{"compound": "MgHgZnTe3", "space_group": "P3m1", "system": "(11-20) surface, 9.0 Å film", "method": "PET-MAD-S 1.6 (machine-learned potential)", "E_surf [J/m²]": 0.28}
{"compound": "Cd6S4TeSe", "space_group": "Cm", "method": "PET-MAD-S 1.6 (machine-learned potential)", "bulk modulus [GPa]": 63}
{"compound": "InAlAs2", "space_group": "R3m", "system": "Ge-for-In substitution (GeIn), biaxially strained by -1.2% in the (0001) plane ({111} in cubic notation), substituted fraction 1/7", "method": "DFT (PBEsol)", "remark": "doubtful: it includes the strain energy of another functional's geometry", "substitutional energy [eV]": 0.99}
{"compound": "Al3P2As", "space_group": "P3m1", "method": "DFT-LDA", "harmonic average of the effective mass of holes over crystal directions [m₀]": 0.302}
{"compound": "CaGa2", "system": "(10-10) slab, around 8 Å in thickness", "method": "DFT-LDA", "electron work function [eV]": 4.68}
{"compound": "HfNbO4", "space_group": "P2_1/c", "system": "(001) surface plane, 5.3 Å thick film", "method": "BLYP", "electron work function [eV]": 4.06}
{"compound": "NaIO2F2", "space_group": "Cmcm", "system": "Hg-for-Na substitution (HgNa), substituted fraction x = 1/4", "method": "r2SCAN meta-GGA", "remark": "doubtful", "cell spin magnetic moment [Bohr magnetons]": 1}
{"compound": "Ge5Si2C", "space_group": "P3m1", "system": "(11-20) surface plane, 9.4 Å thick film", "method": "DFT (PBEsol)", "nearest-neighbor distance averaged over all atoms [Å]": 2.237, "film thickness (nucleus to nucleus) [Å]": 8.719, "smallest interatomic separation [Å]": 1.837}
{"compound": "HfZr3O8", "space_group": "P-4m2", "system": "Y-for-Zr substitution (YZr) (site 2 of 2), substituted fraction x = 1/12", "method": "DFT (PBEsol)", "substitutional energy [eV]": 2.28}
{"compound": "Hf3TiN4", "space_group": "Pm-3m", "system": "O substituting for N (next to 4 Hf and 2 Ti), 1 in 16", "method": "DFT (PBE)", "lattice constant a [Å]": 4.491, "⟨d_NN⟩ (dopant site, 6-fold coordination) [Å]": 2.364, "relative change in mean atomic volume [%]": 0.357}
{"compound": "wurtzite InN", "space_group": "P63mc", "system": "(11-20) surface, 3.6 Å film", "method": "DFT (PBEsol)", "ionization potential [eV]": 5.52}
{"compound": "ZnBi2Te4", "space_group": "R-3m", "system": "atomically thin sheet, layer count 2", "method": "rev-vdW-DF2", "electron affinity (EA) [eV]": 4.65}
{"compound": "Cd2HfGeO6", "space_group": "R3", "method": "DFT-LDA", "m_e* [m₀]": 0.27}
{"compound": "Ga3Al2P5", "space_group": "Cm", "system": "neutral Ga-on-Al antisite (GaAl) (site 2 of 2), 30-atom supercell, referenced to the pure elements", "method": "PBEsol+D3(BJ)", "remark": "doubtful: it includes the strain energy of another functional's geometry", "defect formation energy [eV]": 0.34}
{"compound": "InAl2Sb3", "space_group": "Cm", "system": "neutral Al-on-In antisite, 30-atom cell", "method": "r2SCAN meta-GGA", "average nearest-neighbor outward relaxation at the defect site [Å]": -0.123, "max. displacement of host atoms [Å]": 0.124}
{"compound": "Ge3SSeTe", "space_group": "P3m1", "system": "(11-20) surface, 6.0 Å film", "method": "r2SCAN meta-GGA", "remark": "doubtful: it includes the strain energy of another functional's geometry", "E_surf [J/m²]": 0.28}